Q: What does r²SCAN+rVV10 shifted to the HSE06 gap give for C11H16O5 [P-1]?
A: The refractive index n at 9° from [010] (λ = 589 nm) is 1.57, the 589 nm refractive index for polarization 43° off the c-axis is 1.61 and the refractive index n at 23° from [100] (λ = 589 nm) is 1.65.

Task: estimate the r2SCAN result for SrSc(PO4)2 [C2/m].
Answer: logarithmic derivative of the magnetic moment with respect to volume 0.01 and bulk modulus under hydrostatic loading 52.0 GPa

Task: estimate the r²SCAN+U shifted to the HSE06 gap result for MgFe2O(PO4)2 [Pnma].
Answer: a-axis refractive index at 589 nm 1.90, refractive index nb at 589 nm 1.90 and c-axis refractive index at 589 nm 1.84

Q: What does r2SCAN give for LaHf2Co9 [R-3m]?
A: The La 5d PDOS per atom integrated over occupied states is 2.8, the occupied La 5d band center relative to the Fermi level is -2.94 eV, the La 4f PDOS per atom integrated over occupied states is 0.3, the occupied La 4f band center relative to the Fermi level is -1.95 eV, the Hf 5d PDOS per atom integrated over occupied states is 3.1 and the occupied Hf 5d band center relative to the Fermi level is -2.81 eV.